Simulation summary

formula & case & functional & remark & result \\
\hline
amorphous Si$_{2}$N$_{2}$O terminated with 1.7 NH$_{2}$, 3.4 OH and 3.4 NH groups per nm² & etch step (*NH)2(*O)Si(OH) + HF(g) + HF(g) → (*NH)2SiF(OH) + *OH + HF(g) (HF breaking the Si-O back bond, with a second HF as the proton's relay), at the silicon atom that originally has 1.62 and 1.66 Å Si-O bonds and 1.70 and 1.73 Å Si-N bonds, losing the 1.66 Å bond, 1.18 nm² per cell & r2SCAN+rVV10 & one patch of a glass that a learned potential made; one site of one small amorphous model; the surface is metastable, as it has a lower form & HOMO level of the slab before the etch step (E$_{vac}$ = 0) -5.58 eV; energy of the lowest unoccupied state of the initial slab, referenced to vacuum -1.15 eV; outward dipole moment of the cell at the TS relative to the unreacted surface -0.29 e Å; TS Hirshfeld charge (reacting O atom) -0.17 e \\
bare Ru(0001) surface & band of the skeletal bend at N bonded to two C, Ru and Ta (mixed with the skeletal bend at Ta bonded to four N and three Ru; the lower in wavenumber of 2 such; 3 modes per cell) at the reacting site after the step Ta(NMe2)5 → Ta(NMe2)4* + NMe2*, cell area 1.0 nm² & r2SCAN+rVV10 & such values missed their lab check in r2SCAN+rVV10; the product may have lower forms & ω$_{harm}$ (intensity-weighted mean) 476 cm⁻¹; harmonic wavenumber with deuterium substituted for hydrogen 424 cm⁻¹ \\
a-InGaO (In:Ga = 3:1) & In atom (bonded to 5 O; 3.88 Å from the defect) at interstitial H (charge -1; as a hydroxyl; nearest metals Ga at 2.4 Å, In at 2.4 Å, In at 2.5 Å, In at 2.7 Å and In at 3.5 Å) & LAK on r2SCAN geometries & such values missed their lab check, which had only other elements; a learned potential made the glass; metals trap two of the electrons, and in HSE06 such forms are almost never as stable as charge +1; includes a lasting rearrangement of the glass & QCC C_Q for In-115 304 MHz \\
Rh thermal ALD on Rh(211) with Rh(acac)(COD) as the precursor and NH$_{3}$ as the co-reactant & doses: 10 Pa for 2 s then 100 Pa for 10 s, with 5 s purges, acac: acetylacetonate, cod: 1,5-cyclooctadiene & a mean-field microkinetic model on rev-vdW-DF2 (worse than guessing on published processes) & this model missed its lab check; every site acts as a step edge in the model; the precursor already loosens a ligand as it lands; the model has no sink for the precursor's carbon, so any that stays limits growth; no sign that the precursor is stable; rests on which adsorbates are assumed to crowd each other; the precursor may go on decomposing, so the real window may end far lower; the film may be impure & upper temperature limit of the ALD window (scanned from 50 to 400 °C) 400 °C \\
corundum (Al$_{2}$O$_{3}$) & zinc atom occupying an aluminum lattice site adjacent to a lanthanum atom occupying an aluminum lattice site, charge 0, spin 1/2, about C1 symmetry, nucleus: Al with 6 O at 1.85 to 1.98 Å, 1.85 Å from the atom with the most spin & HSE & - & local spin population from Voronoi analysis -0.006 electrons; site-projected net spin of s character (PAW sphere) -0.002 electrons; p-projected spin magnetization within the atom's PAW sphere -0.003 electrons; integrated d spin density inside the atomic PAW sphere -0.001 electrons \\
α-cristobalite SiO2(101) with 4.9 single silanols per nm² & band of the antisymmetric Si-C stretch of CH3 bonded to Si (mixed with the motion of the slab's own bonds; rock of CH3 bonded to Si; 2 modes per cell) at the reacting site before the step O-SiMe3* + HfCl4 → O-HfCl3* + SiMe3Cl (earlier: SiMe3(NMe2) binds at O-H and loses NMe2 as HNMe2), 1.6 nm² cell & r2SCAN+rVV10 & such values missed their lab check in r2SCAN+rVV10; less sure, as it couples to atoms that were held & lowest harmonic normal-mode frequency within the band 688 cm⁻¹; ν̃_harm of the band's highest-wavenumber component 692 cm⁻¹ \\
amorphous In-Ga-Zn-O (In:Ga:Zn = 2:3:1) & O atom (bonded to 1 In and 2 Ga; 2.64 Å from the defect) at interstitial H (charge -1; as H on metal; nearest metals Ga at 1.6 Å, In at 1.9 Å, Ga at 2.9 Å, In at 3.3 Å and Ga at 3.4 Å) & LAK on r2SCAN geometries & such values missed their lab check; a learned potential made the glass; usually not the lowest form at this charge; includes a lasting rearrangement of the glass; the sign means little, as η is near 1 & ¹⁷O QCC (C_Q) -6.25 MHz \\
LiF(100) & ligand transfer F* + Ti(NMe2)4 → NMe2* + TiF(NMe2)3, which hands NMe2 to a top Li atom (originally bonded to 5 F), 1.18 nm² cell & r2SCAN+rVV10 & this method missed its lab check on barriers; a higher saddle may lie on the way; a lower path may exist; the saddle may be that of another motion & overall barrier including desorption (largest rise from any state to a later one) 2.28 eV \\
polar orthorhombic (Pca21) HfO$_{2}$ with Sc on 6.25% of the cation sites and Mo on 3.12% of the cation sites & σ = 0, Hf$_{29}$Sc$_{2}$MoO$_{64}$ SQS (one configuration), homogeneous P reversal through Pbcm, O anions traversing the metal planes & r2SCAN+rVV10 & - & volume per cation site at the transition state 32.20 Å3; calculated band gap (at the transition state) 2.2 eV \\
reaction MoCp(CO)2(NO)* → Mo(CO)2(NO)* + (Cp)* on Mo(110) precovered with 11.4 O per nm² & surface cell area 1.75 nm² & harmonic transition-state theory on optB88-vdW//rev-vdW-DF2 & the same calculation in rev-vdW-DF2 missed its lab check on clean surfaces' barriers; the layer rearranges into a higher form than its reference, and a lower one may exist; the layer has a lower arrangement that the search missed; may be too fast, as any rise to the separated fragments isn't counted & log10 of the forward rate coefficient in s⁻¹ at 200 °C -21.0; log10 of the forward rate coefficient in s⁻¹ at 300 °C -15.0; log10 of the forward rate coefficient in s⁻¹ at 400 °C -10.8 \\
O-site N in amorphous In-Ga mixed oxide ([In]:[Ga] = 1:5) & site: O, original bonds: O–Ga 1.86 Å, O–Ga 1.89 Å, O–In 2.08 Å & HSE06 (relaxed in HSE06) & a learned potential made the glass; not checked against measurements, and a related check on crystals missed; one site in one model & charge-state transition level (0/-) under the CBM 1.07 eV; charge-state transition level (0/-) referenced to the VBM 2.21 eV \\
thermal ALD of CuAl on Al/Cu-terminated η2-CuAl(001) (axes b < c < a) from [Cu(iPr-amd)]2, then Al(C2H5)3 & doses: 10 Pa for 2 s then 100 Pa for 10 s, with 5 s purges, iPr-amd: N,N'-diisopropylacetamidinate & a mean-field microkinetic model on rev-vdW-DF2 (worse than guessing on published processes) & this model missed its lab check; growth from the precursor alone may be false; the precursor already loosens a ligand as it lands; the model has no sink for the precursor's carbon, so any that stays limits growth; no growth of CuAl; that may be false, as this functional puts deposition too far uphill & net Al deposition per ALD cycle at 100 °C 0.00 atoms/nm²; net Cu deposition per ALD cycle at 100 °C 0.00 atoms/nm² \\